Q: What does r2SCAN+rVV10 give for a surface Si atom (bonded to 3 Si, and to S of the adsorbate; 0.5 Å below the adsorbate-free surface's top heavy atom) beside intact adsorbed H2S on adsorbate-free Si(100) with buckled Si-Si dimers in a p(2×2) arrangement (coverage 0.85 × 10¹⁴ cm⁻²) (remark: at best metastable, as a reacted form is lower)?
A: The Si-Si bond length (min) is 2.35 angstrom, the longest Si–Si bond length is 2.42 angstrom and the silicon–sulfur bond distance to the adsorbate is 2.37 angstrom.